[HSE06 ΔSCF] Al2O3/In0.5Ga0.5As(110) interface, As atom (bonded to 1 Si at 2.34 Å, 1 Ga at 2.53 Å and 1 In at 2.72 Å; bonded to the added Si; 0.6 Å into the In0.5Ga0.5As from the interface) at a Ga dangling bond (backed by three As) with Si in place of the Ga (charge +2; 1.4 Å into the In0.5Ga0.5As from the interface) in a stack (remark: atoms' shifts narrowly missed their lab check; one small model of the interface; the alloy is an ordered stand-in): As 3d binding energy shift referenced to the average in the interior of defect-free In0.5Ga0.5As = 0.88 eV
[HSE06 ΔSCF] Al2O3 on As-terminated GaAs(001), As atom (bonded to 2 Ga at 2.48 to 2.54 Å and 1 As at 2.48 Å; 0.0 Å from the defect's centre; 1.2 Å into the GaAs from the interface) at an As dangling bond (backed by two Ga and one As) (charge -1; 1.2 Å into the GaAs from the interface) in a stack (remark: atoms' shifts narrowly missed their lab check; one small model of the interface): As 3d chemical shift relative to the same atom in the absence of the defect = -1.33 eV
[HSE06 ΔSCF on r2SCAN geometries] CuAu-type InGaAs2, Ag_Ga defect, In and Ga in alternate (001) planes (the real alloy is mostly random), charge 0, atom: As with 1 Ga at 2.42 Å, 1 Ag at 2.56 Å and 2 In at 2.61 Å, 2.6 Å from the defect (remark: such values missed their lab check; the ground state's spin is unsure; one k-point can split like atoms by about 0.3 eV; less sure, as charge may have moved towards the hole): As 3d core-level shift (CLS) referenced to the ideal bulk crystal = -0.45 eV
[PBEsol ΔSCF on r2SCAN geometries] ZB gallium(III) arsenide, Zn_Ga–As_Ga pair, charge -1, atom: As with 3 Ga at 2.42 to 2.43 Å and 1 Zn at 2.43 Å, 2.4 Å from the defect (remark: such values missed their lab check; one k-point can split like atoms by about 0.3 eV): As 3d core-level shift (CLS) referenced to the ideal bulk crystal = -0.43 eV
[PBEsol ΔSCF on r2SCAN geometries] rutile germanium oxide (space group P42/mnm), V_O–As_Ge pair, charge -1, atom: As with 5 O at 1.94 to 2.01 Å, part of the defect (remark: such values missed their lab check): ΔEB(As 3d) relative to As_Ge (q = +1) = -2.44 eV
[r2SCAN ΔSCF] zinc blende aluminium arsenide (space group F-43m), H_i–Si_Al pair, charge 0, atom: As with 3 Al at 2.46 Å and 1 Si at 2.84 Å, 2.8 Å from the defect (remark: such values missed their lab check; one k-point can split like atoms by about 0.3 eV): As 3d core-level shift (CLS) referenced to the ideal bulk crystal = -0.37 eV, initial-state As 3d binding-energy shift with respect to the pristine crystal = -0.22 eV, ΔEB(As 3d) due to final-state effects (vs. the pristine host) = -0.15 eV